NiRhP (space group P4/nmm, tetragonal) by r2SCAN meta-GGA -> volume-normalised absorption cross-section of a small spherical particle in water over 400–700 nm 12 μm²/μm³, volume-normalised absorption cross-section of a small spherical particle in water over 700–1350 nm 3.3 μm²/μm³
EuGdSe2 (space group R-3m) by r2SCAN+rVV10 -> volume-normalised absorption cross-section of a small spherical particle in water over 400–700 nm 21 μm²/μm³, volume-normalised absorption cross-section of a small spherical particle in water over 700–1350 nm 20 μm²/μm³
SbTeSe (space group C2/m, monoclinic) by r2SCAN+rVV10 -> volume-normalised absorption cross-section of a small spherical particle in water over 400–700 nm 6.9 μm²/μm³, volume-normalised absorption cross-section of a small spherical particle in water over 700–1350 nm 2.3 μm²/μm³
Cu2TiSn (space group P4/mmm, tetragonal) by r2SCAN meta-GGA -> volume-normalised absorption cross-section of a small spherical particle in water over 400–700 nm 13 μm²/μm³, volume-normalised absorption cross-section of a small spherical particle in water over 700–1350 nm 6.6 μm²/μm³
SmAu3Al7 (space group R-3c, rhombohedral) by r2SCAN meta-GGA -> volume-normalised absorption cross-section of a small spherical particle in water over 400–700 nm 10 μm²/μm³, volume-normalised absorption cross-section of a small spherical particle in water over 700–1350 nm 3.4 μm²/μm³
La4PtPS2 (space group P2/m, monoclinic) by r2SCAN+rVV10 -> volume-normalised absorption cross-section of a small spherical particle in water over 400–700 nm 11 μm²/μm³, volume-normalised absorption cross-section of a small spherical particle in water over 700–1350 nm 15 μm²/μm³
TiVS2 (space group Pmma, orthorhombic) by r2SCAN meta-GGA -> volume-normalised absorption cross-section of a small spherical particle in water over 400–700 nm 18 μm²/μm³, volume-normalised absorption cross-section of a small spherical particle in water over 700–1350 nm 6.9 μm²/μm³
La5AuGa4Al15 (space group I4mm, tetragonal) by r2SCAN meta-GGA -> volume-normalised absorption cross-section of a small spherical particle in water over 400–700 nm 12 μm²/μm³, volume-normalised absorption cross-section of a small spherical particle in water over 700–1350 nm 4.3 μm²/μm³
NiIr (space group R-3m, rhombohedral) by r2SCAN meta-GGA -> volume-normalised absorption cross-section of a small spherical particle in water over 400–700 nm 9.1 μm²/μm³, volume-normalised absorption cross-section of a small spherical particle in water over 700–1350 nm 2.0 μm²/μm³
ScZrZnGa (space group F-43m, cubic) by r2SCAN meta-GGA -> volume-normalised absorption cross-section of a small spherical particle in water over 400–700 nm 15 μm²/μm³, volume-normalised absorption cross-section of a small spherical particle in water over 700–1350 nm 3.9 μm²/μm³
CaMgCuGa (space group C2/m, monoclinic) by r2SCAN meta-GGA -> volume-normalised absorption cross-section of a small spherical particle in water over 400–700 nm 20 μm²/μm³, volume-normalised absorption cross-section of a small spherical particle in water over 700–1350 nm 4.7 μm²/μm³
Li2PtSb (space group F-43m) by r2SCAN meta-GGA -> volume-normalised absorption cross-section of a small spherical particle in water over 400–700 nm 28 μm²/μm³, volume-normalised absorption cross-section of a small spherical particle in water over 700–1350 nm 7.7 μm²/μm³
SrCaSn3 (space group Cmcm, orthorhombic) by r2SCAN meta-GGA -> volume-normalised absorption cross-section of a small spherical particle in water over 400–700 nm 12 μm²/μm³, volume-normalised absorption cross-section of a small spherical particle in water over 700–1350 nm 8.3 μm²/μm³
SrCaFeSnO6 (space group F-43m, cubic) by r2SCAN+U -> volume-normalised absorption cross-section of a small spherical particle in water over 400–700 nm 8.2 μm²/μm³, volume-normalised absorption cross-section of a small spherical particle in water over 700–1350 nm 20 μm²/μm³
SrMgIn (space group P4/nmm, tetragonal) by r2SCAN meta-GGA -> volume-normalised absorption cross-section of a small spherical particle in water over 400–700 nm 22 μm²/μm³, volume-normalised absorption cross-section of a small spherical particle in water over 700–1350 nm 6.3 μm²/μm³
Ru2NbAl (space group P4/mmm, tetragonal) by r2SCAN meta-GGA -> volume-normalised absorption cross-section of a small spherical particle in water over 400–700 nm 7.4 μm²/μm³, volume-normalised absorption cross-section of a small spherical particle in water over 700–1350 nm 2.6 μm²/μm³
Mg2RhPd2Zn5 (space group P4/mbm, tetragonal) by r2SCAN meta-GGA -> volume-normalised absorption cross-section of a small spherical particle in water over 400–700 nm 18 μm²/μm³, volume-normalised absorption cross-section of a small spherical particle in water over 700–1350 nm 7.1 μm²/μm³
CoPd (space group P4/mmm, tetragonal) by r2SCAN meta-GGA -> volume-normalised absorption cross-section of a small spherical particle in water over 400–700 nm 15 μm²/μm³, volume-normalised absorption cross-section of a small spherical particle in water over 700–1350 nm 3.6 μm²/μm³
Sr2RhAg (space group Amm2, orthorhombic) by r2SCAN meta-GGA -> volume-normalised absorption cross-section of a small spherical particle in water over 400–700 nm 23 μm²/μm³, volume-normalised absorption cross-section of a small spherical particle in water over 700–1350 nm 6.5 μm²/μm³
Ni8PtP2 (space group Cm) by r2SCAN meta-GGA -> volume-normalised absorption cross-section of a small spherical particle in water over 400–700 nm 18 μm²/μm³, volume-normalised absorption cross-section of a small spherical particle in water over 700–1350 nm 4.2 μm²/μm³
LaGaSn (space group Cc, monoclinic) by r2SCAN meta-GGA -> volume-normalised absorption cross-section of a small spherical particle in water over 400–700 nm 11 μm²/μm³, volume-normalised absorption cross-section of a small spherical particle in water over 700–1350 nm 4.9 μm²/μm³
SrRhAl3 (space group P4/nmm, tetragonal) by r2SCAN meta-GGA -> volume-normalised absorption cross-section of a small spherical particle in water over 400–700 nm 20 μm²/μm³, volume-normalised absorption cross-section of a small spherical particle in water over 700–1350 nm 4.9 μm²/μm³
ScAgAs2 (space group P4/nmm, tetragonal) by r2SCAN meta-GGA -> volume-normalised absorption cross-section of a small spherical particle in water over 400–700 nm 15 μm²/μm³, volume-normalised absorption cross-section of a small spherical particle in water over 700–1350 nm 5.4 μm²/μm³
La3Te2S2 (space group C2/m, monoclinic) by r2SCAN+rVV10 -> volume-normalised absorption cross-section of a small spherical particle in water over 400–700 nm 4.0 μm²/μm³, volume-normalised absorption cross-section of a small spherical particle in water over 700–1350 nm 7.8 μm²/μm³
MoGa2 (space group Cmcm, orthorhombic) by r2SCAN meta-GGA -> volume-normalised absorption cross-section of a small spherical particle in water over 400–700 nm 7.6 μm²/μm³, volume-normalised absorption cross-section of a small spherical particle in water over 700–1350 nm 4.0 μm²/μm³
Sc6Ga2CO (space group P4/mmm, tetragonal) by r2SCAN meta-GGA -> volume-normalised absorption cross-section of a small spherical particle in water over 400–700 nm 14 μm²/μm³, volume-normalised absorption cross-section of a small spherical particle in water over 700–1350 nm 2.8 μm²/μm³
KAg2Sb2 (space group C2/m) by r2SCAN+rVV10 -> volume-normalised absorption cross-section of a small spherical particle in water over 400–700 nm 13 μm²/μm³, volume-normalised absorption cross-section of a small spherical particle in water over 700–1350 nm 9.7 μm²/μm³
Zr6AlSn (space group P4/mmm) by r2SCAN meta-GGA -> volume-normalised absorption cross-section of a small spherical particle in water over 400–700 nm 14 μm²/μm³, volume-normalised absorption cross-section of a small spherical particle in water over 700–1350 nm 4.5 μm²/μm³
SrAgZnAl2 (space group Imm2, orthorhombic) by r2SCAN meta-GGA -> volume-normalised absorption cross-section of a small spherical particle in water over 400–700 nm 21 μm²/μm³, volume-normalised absorption cross-section of a small spherical particle in water over 700–1350 nm 5.6 μm²/μm³
HfNbGe (space group I4/mmm, tetragonal) by r2SCAN meta-GGA -> volume-normalised absorption cross-section of a small spherical particle in water over 400–700 nm 13 μm²/μm³, volume-normalised absorption cross-section of a small spherical particle in water over 700–1350 nm 4.9 μm²/μm³
Zr2Zn2InGa (space group P-6m2, hexagonal) by r2SCAN meta-GGA -> volume-normalised absorption cross-section of a small spherical particle in water over 400–700 nm 12 μm²/μm³, volume-normalised absorption cross-section of a small spherical particle in water over 700–1350 nm 4.8 μm²/μm³
RbBaAg2Te4 (space group I4mm, tetragonal) by r2SCAN+rVV10 -> volume-normalised absorption cross-section of a small spherical particle in water over 400–700 nm 19 μm²/μm³, volume-normalised absorption cross-section of a small spherical particle in water over 700–1350 nm 12 μm²/μm³